| Formula | Symmetry | Functional | Remark | Result |
|---|---|---|---|---|
| Hg8SeTe7 | R3m | MACE-MPA-0 (machine-learned potential) | without LO-TO splitting | top zone-centre optical mode 147 cm⁻¹ |
| Co2Te | Cmcm | rVV10 | - | average volume per atom 18.2 Å³/atom |